DFT results

regular In-O bond in the near-interface region of Al2O3 on the cation-terminated (001) surface of In0.5Ga0.5As, 0.5 Å into the amorphous Al2O3 from interface 1, the upper cation-terminated (001) face of In0.5Ga0.5As against Al2O3, total charge 0, reaction: In-O + H2O → In-OH + H-O
functional: HISS
remark: one path at one site in one model; the products have a lower arrangement; not checked against measurements
E_FS relative to neutral site + H2O(g): 0.35 eV